First-principles data

transition-state theory on rev-vdW-DF2//r²SCAN+rVV10 run on O-terminated TiN(111) with 1 ML O on the sites of the next N layer and H on 1/3 of the O atoms, dimethylbis(methylcyclopentadienyl)hafnium adsorbed, 10 Pa gas pressure, 1.62 nm² cell (remark: not checked against measurements) finished: log10 θeq of the intact molecule at 250 °C, neglecting reactions = -5.7
transition-state theory on r²SCAN+rVV10 run on a-HfO2 slab with 6.7 surface OH per nm², dimethylbis(methylcyclopentadienyl)hafnium adsorbed on a full inhibitor layer of acetylacetone (enol) (bound by Hacac + OH* → C5H7O2* + H2O; 3.3 per nm²), 10 Pa gas pressure, 1.19 nm² cell (remark: not checked against measurements; one patch of a glass that a learned potential made; with estimated vibrations) finished: log10 θeq of the intact molecule at 250 °C, neglecting reactions = -8.6
transition-state theory on rev-vdW-DF2//r²SCAN+rVV10 run on bare W(110) slab, tricarbonyl(trimethylenemethane)ruthenium adsorbed on a full inhibitor layer of aniline (bound by aniline → C6H6N* + ½ H2; 2.7 per nm²), 10 Pa gas pressure, 1.48 nm² cell (remark: not checked against measurements; with estimated vibrations) finished: log10 θeq of the intact molecule at 250 °C, neglecting reactions = -8.6
transition-state theory on r²SCAN+rVV10 run on α-cristobalite SiO2(101) surface with 4.9 NH2 groups per nm², tetrakis(ethylmethylamido)hafnium adsorbed, 10 Pa gas pressure, 1.63 nm² cell (remark: not checked against measurements; the slab has a lower form; the surface is metastable, as it has a lower form) finished: log10 θeq of the intact molecule at 250 °C, neglecting reactions = -9.4